Within HSE06, orthorhombic RbTaW<sub>4</sub>S<sub>10</sub> in Amm2 is found to have a theoretical band gap including spin-orbit coupling of 1.91 eV.